Computed values

gas-phase negative ion formation via e⁻ + SnBr2 → SnBr + Br⁻ by PBE0-D3(BJ)//ωB97X-D3(BJ) (remark: not checked against measurements) => 0 K thermochemical threshold energy 0.10 eV
gas-phase ion-pair formation e⁻ + Ga(CH2SiMe3)Cl2 → GaCl2⁻ + CH2SiMe3⁺ (rearranged) + e⁻ by ωB97M-V//ωB97X-D3(BJ) (remark: not checked against measurements) => 0 K thermochemical threshold energy 6.53 eV
gas-phase ion-pair formation e⁻ + InH(NEt2) → In(NEt2)⁺ + H⁻ + e⁻ by ωB97M-V//ωB97X-D3(BJ) (remark: not checked against measurements) => 0 K thermochemical threshold energy 7.04 eV
dissociative electron attachment to gas-phase POF3 yielding PF3⁻ + O by B2GP-PLYP-D3(BJ)//ωB97X-D3(BJ) (remark: not checked against measurements) => 0 K thermochemical threshold energy 5.84 eV
electron-impact ion-pair formation from gas-phase Ag(NH3) giving NH3⁺ + Ag⁻ by r2SCAN-D4//ωB97X-D3(BJ) (remark: not checked against measurements) => 0 K thermochemical threshold energy 9.03 eV
gas-phase dissociative electron attachment e⁻ + AlMeI2 → AlMeI⁻ + I by ωB97M-V//ωB97X-D3(BJ) (remark: not checked against measurements) => 0 K thermochemical threshold energy 1.66 eV
dissociative electron attachment to gas-phase SiCl4 yielding SiCl3⁻ + Cl by CCSD(T)//ωB97X-D3(BJ) (remark: not checked against measurements) => 0 K thermochemical threshold energy 1.77 eV
gas-phase dissociative ionization e⁻ + GeHEt2 → GeHEt + C2H5⁺ + 2 e⁻ by ωB97M-V//ωB97X-D3(BJ) (remark: not checked against measurements) => 0 K thermochemical threshold energy 9.89 eV
gas-phase dissociative electron attachment e⁻ + Ni(OH)(Me-amd) → Ni(OH) + Me-amd⁻, Me-amd: N,N'-dimethylacetamidinato by r2SCAN-D4//ωB97X-D3(BJ) (remark: not checked against measurements) => 0 K thermochemical threshold energy 2.20 eV
gas-phase ion-pair formation e⁻ + ZnMe(OPh) → Zn(OPh)⁻ + CH3⁺ + e⁻ by B2GP-PLYP-D3(BJ)//ωB97X-D3(BJ) (remark: not checked against measurements) => 0 K thermochemical threshold energy 10.70 eV
reaction Co(CO)(NO)(g) + e⁻ → Co(CO)⁺(g) + NO⁻(g) + e⁻ by CCSD(T)//ωB97X-D3(BJ) (remark: not checked against measurements; some of this molecule's thresholds have a large triples correction) => 0 K thermochemical threshold energy 9.00 eV
gas-phase dissociative ionization e⁻ + Mo(EtCp)(CO)(NO) → Mo(CO)(NO)⁺ + EtCp + 2 e⁻ by B2GP-PLYP-D3(BJ)//ωB97X-D3(BJ) (remark: not checked against measurements; the double hybrid and the other functionals disagree) => 0 K thermochemical threshold energy 12.88 eV
dissociative electron attachment to gas-phase NH2OH yielding H2NO⁻ + H, parent molecule: hydroxylamine by ωB97M-V//ωB97X-D3(BJ) (remark: not checked against measurements) => 0 K thermochemical threshold energy 3.07 eV
the gas-phase dissociative electron attachment e⁻ + SnOBr2 → SnBr2⁻ + O by PBE0-D3(BJ)//ωB97X-D3(BJ) (remark: not checked against measurements) => 0 K thermochemical threshold energy 0.54 eV
gas-phase electron-impact dissociative ionization e + CoCl2(AsH3) → CoCl2⁺ + AsH3 + 2e by B2GP-PLYP-D3(BJ)//ωB97X-D3(BJ) (remark: not checked against measurements) => 0 K thermochemical threshold energy 11.19 eV
gas-phase dissociative ionization e⁻ + ZnEt(NH2) → Zn(NH2)⁺ + C2H5 + 2 e⁻ by CCSD(T)//ωB97X-D3(BJ) (remark: not checked against measurements) => 0 K thermochemical threshold energy 11.06 eV
gas-phase dissociative ionization e⁻ + Ag(MeCp) → Ag⁺ + MeCp + 2 e⁻ by PBE0-D3(BJ)//ωB97X-D3(BJ) (remark: not checked against measurements) => 0 K thermochemical threshold energy 8.97 eV
the gas-phase dissociative ionization e⁻ + GeCl2(OH2) → GeCl2 + H2O⁺ + 2 e⁻ by B2GP-PLYP-D3(BJ)//ωB97X-D3(BJ) (remark: not checked against measurements) => 0 K thermochemical threshold energy 12.99 eV
gas-phase dissociative ionization e⁻ + GaMe(NHMe) → GaMe⁺ + NHMe + 2 e⁻ by ωB97M-V//ωB97X-D3(BJ) (remark: not checked against measurements) => 0 K thermochemical threshold energy 9.55 eV
process SiCl2(PH3)(g) + e⁻ → SiCl(PH3)(g) + Cl⁺(g) + 2e⁻ by r2SCAN-D4//ωB97X-D3(BJ) (remark: not checked against measurements) => 0 K thermochemical threshold energy 17.06 eV
the gas-phase dissociative ionization e⁻ + SiH2(NEt2)2 → SiH(NEt2)2⁺ + H + 2 e⁻ by r2SCAN-D4//ωB97X-D3(BJ) (remark: not checked against measurements) => 0 K thermochemical threshold energy 9.00 eV
dissociative electron attachment to gas-phase TiClBr3 yielding TiClBr2⁻ + Br by B2GP-PLYP-D3(BJ)//ωB97X-D3(BJ) (remark: not checked against measurements) => 0 K thermochemical threshold energy 1.36 eV
the gas-phase ion-pair formation e⁻ + TaCl4(NHtBu) → TaCl4⁻ + NHtBu⁺ (rearranged) + e⁻ by PBE0-D3(BJ)//ωB97X-D3(BJ) (remark: not checked against measurements; a ground state's spin is unsure) => 0 K thermochemical threshold energy 6.55 eV
gas-phase negative ion formation via e⁻ + PS2 → PS + S⁻ by r2SCAN-D4//ωB97X-D3(BJ) (remark: not checked against measurements) => 0 K thermochemical threshold energy 1.39 eV
gas-phase dissociative electron attachment e⁻ + InMe(NiPr2) → InMe⁻ + NiPr2 by r2SCAN-D4//ωB97X-D3(BJ) (remark: not checked against measurements) => 0 K thermochemical threshold energy 0.73 eV
gas-phase ion-pair formation e⁻ + EtOH → CH2CH2OH⁺ (rearranged) + H⁻ + e⁻, parent molecule: ethanol by PBE0-D3(BJ)//ωB97X-D3(BJ) (remark: not checked against measurements) => 0 K thermochemical threshold energy 9.99 eV
gas-phase dissociative electron attachment e⁻ + HfCl3(OMe) → HfCl3 + OCH3⁻ by r2SCAN-D4//ωB97X-D3(BJ) (remark: not checked against measurements) => 0 K thermochemical threshold energy 3.80 eV
gas-phase dissociative ionization e⁻ + Si(tBu)Cl2 → SiCl2 + tBu⁺ + 2 e⁻ by B2GP-PLYP-D3(BJ)//ωB97X-D3(BJ) (remark: not checked against measurements) => 0 K thermochemical threshold energy 8.45 eV
gas-phase dissociative ionization e⁻ + LaCl2(NMe2) → LaCl(NMe2)⁺ + Cl + 2 e⁻ by r2SCAN-D4//ωB97X-D3(BJ) (remark: not checked against measurements) => 0 K thermochemical threshold energy 10.45 eV
reaction W(NH2)3(g) + e⁻ → W(NH2)2⁺(g) + NH2⁻(g) + e⁻ by ωB97M-V//ωB97X-D3(BJ) (remark: not checked against measurements) => 0 K thermochemical threshold energy 9.98 eV
gas-phase dissociative electron attachment e⁻ + SiMe3(SMe) → SiMe2(SMe)⁻ + CH3 by CCSD(T)//ωB97X-D3(BJ) (remark: not checked against measurements) => 0 K thermochemical threshold energy 2.49 eV
the gas-phase dissociative ionization e⁻ + LaO → La⁺ + O + 2 e⁻ by r2SCAN-D4//ωB97X-D3(BJ) (remark: not checked against measurements; an atom's spin-orbit lowering may be too small) => 0 K thermochemical threshold energy 13.30 eV